Computed values

compound  system  functional  d(Rh_ads–Al_surf), shortest [Å]  shortest Rh(adsorbate)–Rh(surface) bond length [Å]  d(C_ads–Rh_surf), shortest [Å]  r_max(Rh–C), adsorbate-internal bonds [Å]  C–C bond length in the adsorbate [Å]  d_C–O of the adsorbed species [Å]
Rh(CH2CHCH2)(CO)2_ad on the RhAl(110) facet terminated by both Al and Rh and already bearing CH3 at a surface density of 5.9 nm⁻²  1.01 nm² cell  rev-vdW-DF2  2.48  2.80  1.96  2.23  1.41  1.19